- CdHgOSe (Pca21), Cu substituting for Hg, 1 in 8: DFT-r2SCAN (remark: doubtful: it includes the strain energy of another functional's geometry) energy of substitution 0.29 eV
- tetragonal La3SnO2 (I4/mmm), N-on-O substitution (N_{O}), 1 of 10 replaced: DFT-PBEsol energy of substitution 2.75 eV
- hexagonal perovskite BaNiO3, Mo-on-Ni substitution (Mo_{Ni}), 1 of 6 replaced: SOGGA energy of substitution -3.96 eV
- trigonal TaSn3SSe7 (P3m1), Nb-on-Ta substitution (Nb_{Ta}), 1 of 4 replaced: HSE06+D3(BJ) energy of substitution -0.09 eV
- rhombohedral RbTlI2 (R3m), Cd-on-Tl substitution (Cd_{Tl}), 1 of 7 replaced: r2SCAN+rVV10 energy of substitution 1.45 eV
- tetragonal Cs2SrCdAs2 (P-4m2), P-on-As substitution (P_{As}), 1 of 16 replaced: r2SCAN+rVV10 energy of substitution 0.28 eV
- anatase (TiO$_{2}$), substitutional K impurity at the Ti site, 1 in 10: SevenNet-l3i5 (machine-learned potential) energy of substitution 10.43 eV
- monoclinic Al4Zr2C5 (C2/m), Mo-on-Zr substitution (Mo_{Zr}), 1 of 6 replaced: DFT-PBEsol (remark: doubtful: it relaxed to a cell whose proportions differ from the given one's by over 8%) energy of substitution 2.11 eV
- Ta2NbMo2S10 (P1), I substituting for S (site 5 of 10), 1 in 20: HSE06+D3(BJ) energy of substitution 0.39 eV
- tetragonal GeS2 (P42/nmc), Br-on-S substitution (Br_{S}), 1 of 16 replaced: r2SCAN+rVV10 energy of substitution 1.07 eV
- tetragonal HgZnSe2 (I-42d), Ag-on-Zn substitution (Ag_{Zn}), 1 of 8 replaced: BEEF-vdW (remark: doubtful: it includes the strain energy of another functional's geometry) energy of substitution 1.79 eV
- triclinic Hf8CN5 (P1), O-on-N substitution (O_{N}) (site 4 of 5), 1 of 10 replaced: BEEF-vdW (remark: doubtful: it includes the strain energy of another functional's geometry) energy of substitution -1.55 eV